## Zr3TiO8 (P-43m), +2.4% biaxial strain in the (001) plane
DD-r2SCANH results
calculated energy gap: 5.42 eV

## Al3B4N5As2 (Imm2)
HSE results
calculated energy gap: 0.00 eV

## IrCo2RuSi4 (Pmmm), pressure: 15 GPa
MVS results
mean density of states in a window of roughly ±0.2 eV centred on EF: 0.446 states/eV per atom

## ordered GaP0.75As0.25 (R3m)
LDA results
directionally averaged hole effective mass (harmonic mean): 0.184 mₑ